transition-state theory on optB88-vdW//r2SCAN+rVV10 run on amorphous HfO2 with 6.7 OH/nm², trimethylgallium adsorbed on a full inhibitor layer of aniline (bound by aniline + OH* → C6H6N* + H2O; 4.2 per nm²), less one molecule per cell,, 1.19 nm² periodic slab model (remark: not checked against measurements; one patch of a glass that a learned potential made; with estimated vibrations) finished: activation energy of non-dissociative desorption at 250 °C (Arrhenius) = 0.69 eV, log10 of the first-order rate constant for molecular desorption in s⁻¹ at 150 °C = 7.8, log10 of the first-order rate constant for molecular desorption in s⁻¹ at 250 °C = 9.4, log10 of the first-order rate constant for molecular desorption in s⁻¹ at 350 °C = 10.5